compound & space group & system & method & result \\
\hline
Sc4BiS2 & P21/m & As substituting for Bi, 1 in 4 & DFT-LDA & density of states within about 0.4 eV of the Fermi level 0.624 states/eV per atom \\
T′-lanthanum cuprate & - & - & HSE06 hybrid DFT & density of states within about 0.4 eV of the Fermi level 0.094 states/eV per atom \\
Ni$_{9}$ZnGa$_{2}$ & P4/mmm & Ni-site Ag (site 3 of 4), 1 out of 36 & r2SCAN meta-GGA & density of states within about 0.4 eV of the Fermi level 0.729 states/eV per atom; spin polarisation near the Fermi level -52.84 %; net spin moment of the cell 12.76 μB; largest spin moment on one atom 0.537 μB \\
HfZr$_{2}$MoC$_{4}$ & R3m & neutral Hf-on-Zr antisite defect (site 1 of 2), 32-site supercell & HSE06 hybrid DFT & density of states within about 0.4 eV of the Fermi level 0.171 states/eV per atom \\
FeIr$_{7}$ & I4/mmm & Fe-site Mn, 1 out of 4 & DFT (PBEsol) & density of states within about 0.4 eV of the Fermi level 0.948 states/eV per atom; spin polarisation near the Fermi level -2.30 %; largest spin moment on one atom 2.772 μB \\
Y4SiPTe2 & P2/m & Sn substituting for Si, 1 in 4 & DFT-LDA & density of states within about 0.4 eV of the Fermi level 0.294 states/eV per atom \\
Y$_{3}$Pt$_{2}$Ag$_{3}$ & P$\bar{6}$2m & - & DFT (PBEsol) & density of states within about 0.4 eV of the Fermi level 0.578 states/eV per atom \\
Ca$_{3}$MgPd$_{8}$ & R3m & Ca-site Hf (next to 3 Ca, 1 Mg and 12 Pd), 1 out of 12 & DFT-LDA & density of states within about 0.4 eV of the Fermi level 0.622 states/eV per atom \\
Ca5Mg & P-62m & neutral Mg vacancy, 36-atom cell & HSE06 hybrid DFT & density of states within about 0.4 eV of the Fermi level 0.859 states/eV per atom \\
ZrHg & P4/mmm & - & DFT-LDA & density of states within about 0.4 eV of the Fermi level 0.908 states/eV per atom \\
MgY6Ru5 & C2/m & Fe substituting for Ru (site 3 of 3), 1 in 10 & DFT (PBEsol) & density of states within about 0.4 eV of the Fermi level 0.727 states/eV per atom; spin polarisation near the Fermi level -22.13 %; net spin moment of the cell 1.802 μB; largest spin moment on one atom 2.044 μB \\
NbMo$_{3}$Se$_{4}$Te$_{4}$ & P3m1 & - & DFT-LDA & density of states within about 0.4 eV of the Fermi level 0.324 states/eV per atom \\
SnGe$_{8}$C & Cm & Ge-site In (site 4 of 8), 1 out of 24 & HISS & density of states within about 0.4 eV of the Fermi level 0.085 states/eV per atom \\
MgYAl$_{4}$ & P$\bar{3}$m1 & Mg-site Sn, 1 out of 6 & r2SCAN+SOC & density of states within about 0.4 eV of the Fermi level 0.424 states/eV per atom \\
Ti$_{2}$Mo$_{6}$CN$_{3}$ & C2 & N-site O (next to 6 Mo), 1 out of 9 & HSEsol & density of states within about 0.4 eV of the Fermi level 0.360 states/eV per atom \\
Nb$_{8}$CuNi$_{3}$Al$_{12}$ & R$\bar{3}$m & - & DFT (PBEsol) & density of states within about 0.4 eV of the Fermi level 0.572 states/eV per atom; energy of mixing from Nb2CuAl3 and Nb2NiAl3 in the R-3m structure 0.698 meV/atom \\
D03 triiron silicide & - & Fe-site Cd (next to 8 Fe), 1 out of 24 & r2SCAN+rVV10 & density of states within about 0.4 eV of the Fermi level 0.729 states/eV per atom; spin polarisation near the Fermi level -43.43 %; largest spin moment on one atom 2.725 μB \\
Nb$_{2}$Mo$_{3}$N$_{5}$ & P$\bar{6}$m2 & - & r2SCAN meta-GGA & density of states within about 0.4 eV of the Fermi level 0.437 states/eV per atom \\
SnGeSi & P$\bar{3}$m1 & neutral Sn-on-Si antisite defect, 24-site supercell & WC & density of states within about 0.4 eV of the Fermi level 0.211 states/eV per atom \\
In$_{3}$Al$_{3}$N$_{5}$As & Cm & - & mBEEF & density of states within about 0.4 eV of the Fermi level 0.074 states/eV per atom \\
ordered Si$_{0.5}$Ge$_{0.125}$Sn$_{0.375}$ & Pmm2 & Si-site Ga (site 3 of 3), 1 out of 16 & HISS & density of states within about 0.4 eV of the Fermi level 0.151 states/eV per atom \\
Y$_{2}$RuCo & P4/mmm & - & DFT (PBEsol) & density of states within about 0.4 eV of the Fermi level 0.827 states/eV per atom \\
ordered ScTe$_{0.5}$Se$_{0.5}$ & P$\bar{6}$m2 & - & r2SCAN+rVV10 & density of states within about 0.4 eV of the Fermi level 0.696 states/eV per atom \\
CrB-type ZrAl & - & Zr-site Hf, 1 out of 12 & DFT (PBEsol) & density of states within about 0.4 eV of the Fermi level 0.811 states/eV per atom \\